Simulation summary

When TiMo2B2 in P4/mbm is calculated with r2SCAN meta-GGA, the heat of formation is -0.7 eV atom⁻¹.

When Sc4NiZn in F-43m is calculated with r2SCAN meta-GGA, the magnitude of the Zn quadrupole coupling constant is 1.56 MHz and the highest ν_NQR(Zn) is 0.468 MHz.

We ran r2SCAN meta-GGA on LaFeGeN in P4/nmm and found that its main component Vzz of the EFG tensor at Ge is 3.36 ×10²¹ V/m², its EFG asymmetry parameter η at the Ge site is 0.00, its magnitude of the Ge quadrupole coupling constant is 15.9 MHz, its highest ν_NQR(Ge) is 2.65 MHz, its main component Vzz of the EFG tensor at N is 2.66 ×10²¹ V/m² and its EFG asymmetry parameter η at the N site is 0.00.

When Ba2Rh3InSn4 in P-4m2 is calculated with r2SCAN meta-GGA, the mean Ba Bader volume is 25.9 Å^3, the mean Rh Bader volume is 24.6 Å^3, the mean In Bader volume is 23.6 Å^3 and the mean Sn Bader volume is 24.4 Å^3.

When Fe3Ru in P4/mmm is calculated with r2SCAN meta-GGA, the volume-specific absorption cross-section σ_abs/V of a small sphere in H₂O (400–700 nm) is 11 μm²/μm³ and the volume-specific absorption cross-section σ_abs/V of a small sphere in H₂O (700–1350 nm) is 4.1 μm²/μm³.

When LaAgPb in P63mc is calculated with r2SCAN meta-GGA, the reflectance at 450 nm is 56 %, the reflectance at 550 nm is 53 %, the reflectance at 633 nm is 57 % and the reflectance at 650 nm is 57 %.

We ran r2SCAN meta-GGA on MnAu2Zn in P4/mmm and found that its Mn 3d PDOS at EF (states/eV/Mn atom) is 0.30, its Au 5d PDOS at EF (states/eV/Au atom) is 0.063 and its Zn 3d PDOS at EF (states/eV/Zn atom) is 0.005.

When Li2PbBeO4 in I-4 is calculated with r2SCAN meta-GGA, the electron density-of-states effective mass is 0.47 m₀, the effective density of states in the conduction band at 300 K is 8.2e+18 cm^-3, the CB1–CB2 separation is 4.64 eV, the hole effective mass is 2.9 m₀, the valence band DOS mass is 5.9 m₀ and the VB effective density of states at 300 K is 3.6e+20 cm^-3.

We ran r2SCAN meta-GGA on Rb2Sr2IrO6 in C2/m and found that its electron band mass is 6.50 m₀.

When Ag4SbTe4 in C2/m is calculated with r2SCAN+rVV10, the density of states at the Fermi energy is 0.35 per eV per atom.

When Cr2NiRh in P4/mmm is calculated with r2SCAN meta-GGA, the mean Cr Bader volume is 10.5 Å^3, the mean Ni Bader volume is 12.6 Å^3 and the mean Rh Bader volume is 16.8 Å^3.

We ran r2SCAN meta-GGA on ScZrRh in Cmcm and found that its interband ε2 at 3 eV is 12 and its interband ε2 at 5 eV is 9.8.

When Mg14NbGa in Amm2 is calculated with r2SCAN meta-GGA, the magnitude of the Ga quadrupole coupling constant is 31.0 MHz and the highest ν_NQR(Ga) is 15.5 MHz.

When TbNb6Sn6 in P6/mmm is calculated with r2SCAN meta-GGA, the shear modulus is 81.6 GPa, the E-modulus is 201 GPa, the transverse contraction ratio is 0.23, the theoretical density is 8.53 g/cm³, the bulk modulus B is 125 GPa and the universal anisotropic index is 0.03.

We ran r2SCAN meta-GGA on Dy2BiO2 in I4/mmm and found that its mean Bader effective charge QB of Dy is 2.02 e, its mean Bader effective charge QB of Bi is -1.23 e and its mean Bader effective charge QB of O is -1.41 e.

When KAgPaSe4 in P2_1/m is calculated with r2SCAN+rVV10, the number of electrons in occupied 3p states per K atom is 6.0, the band center ε_3p − EF of occupied K states is -14.28 eV, the number of electrons in occupied 4d states per Ag atom is 9.7, the band center ε_4d − EF of occupied Ag states is -4.75 eV, the number of electrons in occupied 6d states per Pa atom is 2.8 and the number of electrons in occupied 5f states per Pa atom is 1.7.